[ωB97X-D3(BJ)] gaseous ZrF2(NH2), name: amidodifluorozirconium: ZPE = 0.769 eV, harmonic wavenumber of the lowest-frequency vibration = 72 1/cm, maximum harmonic vibrational wavenumber = 3647 1/cm
[ωB97X-D3(BJ)] gaseous Co(CO)2(NO), name: dicarbonyl(nitrosyl)cobalt: ZPE = 0.624 eV, harmonic wavenumber of the lowest-frequency vibration = 61 1/cm, maximum harmonic vibrational wavenumber = 2201 1/cm
[ωB97X-D3(BJ)] gaseous AlBr3(PMe3), name: tribromo(trimethylphosphine)aluminium: ZPE = 3.251 eV
[ωB97X-D3(BJ)] gaseous Si(NH2)4⁺, doublet, cation of: tetraaminosilane: ZPE = 2.867 eV
[ωB97X-D3(BJ)] gaseous GaH2(NH3)⁺, singlet, cation of: amminedihydridogallium: ZPE = 1.439 eV, harmonic wavenumber of the lowest-frequency vibration = 18 1/cm, maximum harmonic vibrational wavenumber = 3554 1/cm
[ωB97X-D3(BJ)] gaseous CoH2⁻, triplet, anion of: cobalt dihydride: ZPE = 0.249 eV
[ωB97X-D3(BJ)] gaseous Mo(CO)(NO)⁺, triplet, cation of: carbonyl(nitrosyl)molybdenum: ZPE = 0.425 eV, harmonic wavenumber of the lowest-frequency vibration = 85 1/cm, maximum harmonic vibrational wavenumber = 2263 1/cm
[ωB97X-D3(BJ)] gaseous BH2(iPr)⁺, doublet, cation of: isopropylborane: ZPE = 3.046 eV
[ωB97X-D3(BJ)] gaseous Ir(PMe3)⁺, triplet, cation of: (trimethylphosphine)iridium: ZPE = 3.146 eV
[ωB97X-D3(BJ)] gaseous BF3(SMe2), name: (dimethyl sulfide)trifluoroboron: ZPE = 2.464 eV
[ωB97X-D3(BJ)] gaseous SiH3(vinyl)⁺, doublet, cation of: vinylsilane: ZPE = 1.759 eV
[ωB97X-D3(BJ)] gaseous Sn(dmamp)2⁻, doublet, rearranged, anion of: bis(1-dimethylamino-2-methyl-2-propoxo)tin (remark: the ion is at best metastable): ZPE = 10.846 eV